Simulation summary

When C4H8Li2N8O10 (space group P-1) is calculated with r2SCAN+rVV10, the mean atoms-in-molecules (AIM) basin volume for Li is 3.1 Å³, the mean atoms-in-molecules (AIM) basin volume for C is 6.5 Å³, the mean atoms-in-molecules (AIM) basin volume for O is 15.4 Å³, the mean atoms-in-molecules (AIM) basin volume for N is 11.2 Å³ and the mean atoms-in-molecules (AIM) basin volume for H is 2.0 Å³. We ran r2SCAN+rVV10 on MgTe (space group P4/m) and found that its mean atoms-in-molecules (AIM) basin volume for Mg is 7.6 Å³ and its mean atoms-in-molecules (AIM) basin volume for Te is 61.1 Å³. When Na2V(CO3)(PO4) (space group P21) is calculated with r2SCAN+U, the mean atoms-in-molecules (AIM) basin volume for Na is 8.8 Å³, the mean atoms-in-molecules (AIM) basin volume for V is 8.3 Å³, the mean atoms-in-molecules (AIM) basin volume for C is 3.5 Å³, the mean atoms-in-molecules (AIM) basin volume for P is 2.8 Å³ and the mean atoms-in-molecules (AIM) basin volume for O is 16.3 Å³. When MnRh2Al8 (space group Immm) is calculated with DFT-r2SCAN, the mean atoms-in-molecules (AIM) basin volume for Mn is 18.0 Å³, the mean atoms-in-molecules (AIM) basin volume for Rh is 32.7 Å³ and the mean atoms-in-molecules (AIM) basin volume for Al is 9.9 Å³. We ran DFT-r2SCAN on Ba2CaCrO6 (space group Fm-3m) and found that its mean atoms-in-molecules (AIM) basin volume for Ba is 22.1 Å³, its mean atoms-in-molecules (AIM) basin volume for Ca is 10.6 Å³, its mean atoms-in-molecules (AIM) basin volume for Cr is 5.8 Å³ and its mean atoms-in-molecules (AIM) basin volume for O is 12.9 Å³. We ran r2SCAN+rVV10 on FrNa2PS4 (space group I-42m) and found that its mean atoms-in-molecules (AIM) basin volume for Fr is 40.4 Å³, its mean atoms-in-molecules (AIM) basin volume for Na is 11.1 Å³, its mean atoms-in-molecules (AIM) basin volume for P is 10.4 Å³ and its mean atoms-in-molecules (AIM) basin volume for S is 36.5 Å³. When Mg8Pd2In (space group C2/m) is calculated with DFT-r2SCAN, the mean atoms-in-molecules (AIM) basin volume for Mg is 9.4 Å³, the mean atoms-in-molecules (AIM) basin volume for Pd is 51.8 Å³ and the mean atoms-in-molecules (AIM) basin volume for In is 54.7 Å³. When Na3LaU2N6 (space group C2/m) is calculated with DFT-r2SCAN, the mean atoms-in-molecules (AIM) basin volume for Na is 9.4 Å³, the mean atoms-in-molecules (AIM) basin volume for La is 20.2 Å³, the mean atoms-in-molecules (AIM) basin volume for U is 16.1 Å³ and the mean atoms-in-molecules (AIM) basin volume for N is 17.8 Å³. When NbFe4Sn (space group F-43m) is calculated with DFT-r2SCAN, the mean atoms-in-molecules (AIM) basin volume for Nb is 15.2 Å³, the mean atoms-in-molecules (AIM) basin volume for Fe is 12.6 Å³ and the mean atoms-in-molecules (AIM) basin volume for Sn is 19.0 Å³. When Pb3MgBr8 (space group R-3m) is calculated with r2SCAN+rVV10, the mean atoms-in-molecules (AIM) basin volume for Pb is 25.4 Å³, the mean atoms-in-molecules (AIM) basin volume for Mg is 6.2 Å³ and the mean atoms-in-molecules (AIM) basin volume for Br is 38.9 Å³. We ran DFT-r2SCAN on Ca3MgU2N6 (space group C2/m) and found that its mean atoms-in-molecules (AIM) basin volume for Ca is 12.1 Å³, its mean atoms-in-molecules (AIM) basin volume for Mg is 5.5 Å³, its mean atoms-in-molecules (AIM) basin volume for U is 16.2 Å³ and its mean atoms-in-molecules (AIM) basin volume for N is 16.2 Å³. We ran DFT-r2SCAN on BaPd3In (space group Imma) and found that its mean atoms-in-molecules (AIM) basin volume for Ba is 27.6 Å³, its mean atoms-in-molecules (AIM) basin volume for Pd is 23.2 Å³ and its mean atoms-in-molecules (AIM) basin volume for In is 21.7 Å³. When thiospinel CuV2S4 is calculated with DFT-r2SCAN, the mean atoms-in-molecules (AIM) basin volume for Cu is 13.1 Å³, the mean atoms-in-molecules (AIM) basin volume for V is 9.3 Å³ and the mean atoms-in-molecules (AIM) basin volume for S is 22.0 Å³. We ran DFT-r2SCAN on Ta3Mo2Mn (space group Cmmm) and found that its mean atoms-in-molecules (AIM) basin volume for Ta is 15.2 Å³, its mean atoms-in-molecules (AIM) basin volume for Mo is 17.5 Å³ and its mean atoms-in-molecules (AIM) basin volume for Mn is 14.5 Å³. We ran DFT-r2SCAN on CaIrF6 (space group Fm-3m) and found that its mean atoms-in-molecules (AIM) basin volume for Ca is 12.0 Å³, its mean atoms-in-molecules (AIM) basin volume for Ir is 12.2 Å³ and its mean atoms-in-molecules (AIM) basin volume for F is 16.5 Å³. We ran r2SCAN+rVV10 on SiSeS (space group C2/m) and found that its mean atoms-in-molecules (AIM) basin volume for Si is 7.0 Å³, its mean atoms-in-molecules (AIM) basin volume for Se is 37.5 Å³ and its mean atoms-in-molecules (AIM) basin volume for S is 34.4 Å³. When MoIrZn (space group P4mm) is calculated with DFT-r2SCAN, the mean atoms-in-molecules (AIM) basin volume for Mo is 13.3 Å³, the mean atoms-in-molecules (AIM) basin volume for Ir is 17.1 Å³ and the mean atoms-in-molecules (AIM) basin volume for Zn is 12.7 Å³. When anti-ThCr2Si2-type Ho2BiO2 is calculated with DFT-r2SCAN, the mean atoms-in-molecules (AIM) basin volume for Ho is 15.1 Å³, the mean atoms-in-molecules (AIM) basin volume for Bi is 43.2 Å³ and the mean atoms-in-molecules (AIM) basin volume for O is 12.7 Å³. We ran r2SCAN+rVV10 on CsNaMgTe2 (space group C2/m) and found that its mean atoms-in-molecules (AIM) basin volume for Cs is 43.6 Å³, its mean atoms-in-molecules (AIM) basin volume for Na is 10.1 Å³, its mean atoms-in-molecules (AIM) basin volume for Mg is 7.9 Å³ and its mean atoms-in-molecules (AIM) basin volume for Te is 63.2 Å³. When YScAu6 (space group Pmm2) is calculated with DFT-r2SCAN, the mean atoms-in-molecules (AIM) basin volume for Y is 13.5 Å³, the mean atoms-in-molecules (AIM) basin volume for Sc is 10.5 Å³ and the mean atoms-in-molecules (AIM) basin volume for Au is 21.2 Å³. When Zn3SeS2 (space group Cc) is calculated with DFT-r2SCAN, the mean atoms-in-molecules (AIM) basin volume for Zn is 13.6 Å³, the mean atoms-in-molecules (AIM) basin volume for Se is 29.8 Å³ and the mean atoms-in-molecules (AIM) basin volume for S is 26.4 Å³. When BaCa2Zn (space group I4/mmm) is calculated with DFT-r2SCAN, the mean atoms-in-molecules (AIM) basin volume for Ba is 35.2 Å³, the mean atoms-in-molecules (AIM) basin volume for Ca is 38.0 Å³ and the mean atoms-in-molecules (AIM) basin volume for Zn is 41.9 Å³. We ran r2SCAN+rVV10 on C10H6N4O5Zn (space group P-1) and found that its mean atoms-in-molecules (AIM) basin volume for Zn is 11.2 Å³, its mean atoms-in-molecules (AIM) basin volume for C is 7.7 Å³, its mean atoms-in-molecules (AIM) basin volume for O is 15.9 Å³, its mean atoms-in-molecules (AIM) basin volume for N is 13.2 Å³ and its mean atoms-in-molecules (AIM) basin volume for H is 3.0 Å³. We ran DFT-r2SCAN on BaSrZr2O6 (space group P4/mmm) and found that its mean atoms-in-molecules (AIM) basin volume for Ba is 22.6 Å³, its mean atoms-in-molecules (AIM) basin volume for Sr is 17.5 Å³, its mean atoms-in-molecules (AIM) basin volume for Zr is 9.7 Å³ and its mean atoms-in-molecules (AIM) basin volume for O is 14.3 Å³.